Calculated properties

- hexagonal ScRuSi, Ga dopant on a Si site (9-fold site), 1 in 9: r2SCAN N(E) within ~0.4 eV of E_F 0.248 states/eV per atom
- Au₄CuInSn₆ [P1]: HSE06 N(E) within ~0.4 eV of E_F 0.335 states/eV per atom
- Sn₂AsTe [P-3m1], Cl dopant on a Te site (site 2 of 2), 1 in 9: HSE03 N(E) within ~0.4 eV of E_F 0.377 states/eV per atom
- Cu₂SnTe₃ [Cm]: r2SCAN+rVV10 N(E) within ~0.4 eV of E_F 0.161 states/eV per atom
- Sr₂Rh₄AgSb₃ [P-4m2], Au dopant on a Rh site (site 1 of 3), 1 in 16: optB88-vdW N(E) within ~0.4 eV of E_F 0.692 states/eV per atom
- Pb₂AsI [R3m], neutral H in an interstitial position, 28-atom cell: r2SCAN N(E) within ~0.4 eV of E_F 0.162 states/eV per atom
- Ti₈Al₃ [C2/m]: PBEsol N(E) within ~0.4 eV of E_F 1.071 states/eV per atom
- aluminum (Al) [P31m], neutral vacancy (site 3 of 4), 54-atom cell: r2SCAN N(E) within ~0.4 eV of E_F 0.426 states/eV per atom
- Nb5Ni4P4 [P-1], Sb substituting for P, 1 in 8: PBEsol N(E) within ~0.4 eV of E_F 0.515 states/eV per atom
- Pb₂HgSnSe₄ [P2/m]: HSE06 N(E) within ~0.4 eV of E_F 0.098 states/eV per atom
- Zr2Rh2InGa [Amm2]: HSEsol N(E) within ~0.4 eV of E_F 0.543 states/eV per atom
- La₂PtPdP₂ [P-6m2]: HISS N(E) within ~0.4 eV of E_F 0.224 states/eV per atom